First-principles data

At the r2SCAN meta-GGA level, substitutional cobalt on the iron site in K2FeC4O4 (Fddd, no. 70) (1 of 4 replaced) shows a cell length a of 5.532 angstrom, a cell parameter along the b axis of 11.35 angstrom, a unit-cell edge length c of 23.31 angstrom, an average bond length at the dopant site (4 nearest neighbors) of 1.770 angstrom and a ΔV_atom/V_atom of 0.084 %. At the DFT (PBEsol) level, Ga3NPSb (P3m1, no. 156) (remark: without LO-TO splitting) shows an ω_max(Γ) of 558 1/cm.